Computed values

Within r2SCAN+rVV10, a free-standing (101) film of 6 cation layers cut from tetragonal (P42/nmc) ZrO2 (indexed on a 3.6 × 3.6 × 5.2 Å cell, bare) (remark: not checked against measurements) is found to have an average bond length in cation layer 1 from the surface (averaged over both surfaces) of 2.161 angstrom, an average bond length in cation layer 2 from the surface (averaged over both surfaces) of 2.162 angstrom and an average bond length in cation layer 3 from the surface (averaged over both surfaces) of 2.161 angstrom.
a free-standing (011) film of 8 cation layers cut from polar orthorhombic (Pca21) HfO2 (polar axis c, at +3% biaxial strain, with 1 × (OH⁻ added on the positive face and H⁺ added on the negative face) per 39 Å² cell) was studied in r2SCAN+rVV10 (remark: not checked against measurements), where its mean bond length in cation plane 1 from the P+ surface equals 2.084 angstrom, its mean bond length in cation plane 2 from the P+ surface equals 2.151 angstrom, its mean bond length in cation plane 3 from the P+ surface equals 2.148 angstrom, its mean bond length in cation plane 4 from the P+ surface equals 2.143 angstrom, its mean bond length in cation plane 5 from the P+ surface equals 2.139 angstrom and its mean bond length in cation plane 6 from the P+ surface equals 2.138 angstrom.
a free-standing (001) slab of polar orthorhombic (Pca21) Hf0.5Zr0.5O2 with 2 cation layers (polar c axis, alternating Hf and Zr planes, 2 O per 26 Å² cell on each surface replaced by 2 F apiece, surfaces labeled by the as-cut polarization) was studied in r2SCAN+rVV10 (remark: not checked against measurements; the film left that phase as it relaxed, and what it became depends on the search), where its mean bond length in cation plane 1 from the P+ surface equals 2.089 angstrom and its mean bond length in cation plane 2 from the P+ surface equals 2.089 angstrom.
Within r2SCAN+rVV10, a free-standing GeO2(100) thin film (rutile, P42/mnm, 10 cation layers) (adsorbate-free) (remark: not checked against measurements) is found to have an average bond length in cation layer 1 from the surface (averaged over both surfaces) of 1.861 angstrom, an average bond length in cation layer 2 from the surface (averaged over both surfaces) of 1.885 angstrom, an average bond length in cation layer 3 from the surface (averaged over both surfaces) of 1.888 angstrom, an average bond length in cation layer 4 from the surface (averaged over both surfaces) of 1.888 angstrom and an average bond length in cation layer 5 from the surface (averaged over both surfaces) of 1.887 angstrom.
Within r2SCAN+rVV10, a free-standing TiO2(101) thin film (rutile, P42/mnm, 5 cation layers) (adsorbate-free) (remark: not checked against measurements) is found to have an average bond length in cation layer 1 from the surface (averaged over both surfaces) of 1.879 angstrom, an average bond length in cation layer 2 from the surface (averaged over both surfaces) of 1.945 angstrom and an average bond length in cation layer 3 from the surface (averaged over both surfaces) of 1.949 angstrom.
an unsupported (10-10) nanosheet of 6 cation layers taken from the wurtzite polymorph of GaN (P6_3mc) (2×1 supercell, 1 H2O adsorbed on each surface per 33 Å² cell) was studied in r2SCAN+rVV10 (remark: not checked against measurements), where its average bond length in cation layer 1 from the surface (averaged over both surfaces) equals 1.943 angstrom, its average bond length in cation layer 2 from the surface (averaged over both surfaces) equals 1.950 angstrom and its average bond length in cation layer 3 from the surface (averaged over both surfaces) equals 1.948 angstrom.
Within r2SCAN+rVV10, a free-standing SnO2(101) thin film (rutile, P42/mnm, 5 cation layers) (adsorbate-free) (remark: not checked against measurements) is found to have an average bond length in cation layer 1 from the surface (averaged over both surfaces) of 2.041 angstrom, an average bond length in cation layer 2 from the surface (averaged over both surfaces) of 2.061 angstrom and an average bond length in cation layer 3 from the surface (averaged over both surfaces) of 2.064 angstrom.
Within r2SCAN+rVV10, a (-201)-oriented freestanding β-Ga2O3 (C2/m) film 2 cation layers thick (indexed with a = 12.2 Å, b = 3.0 Å, c = 5.8 Å, no adsorbates) (remark: not checked against measurements; the film left that phase as it relaxed, and what it became depends on the search) is found to have an average bond distance in metal layer 1 counting from the face with the higher vacuum energy of 1.832 angstrom and an average bond distance in metal layer 2 counting from the face with the higher vacuum energy of 1.964 angstrom.